Calculated properties

| Compound | Space group | Case | Method | Effective mass of electrons [m0] |
|---|---|---|---|---|
| ZnCaSrP$_2$ | Cmc2$_1$ | - | PBEsol | 0.32 |
| C$_7$H$_8$N$_4$Se | P2$_1$ | - | r²SCAN+D3(BJ) | 5.39 |
| Hg$_3$BeS$_4$ | P$\bar{4}$3m | 1 GPa | rSCAN | 0.12 |
| C9Cl5N | P-1 | - | r²SCAN+D3(BJ) | 1.43 |